GGA-PBE run on CoFe3Al [Cm] (remark: doubtful: the cell and its end members may not have kept one structure) finished: excess enthalpy over a mechanical mixture of I4/m Fe4Co and I4/m Al4Co = -107.2 meV per atom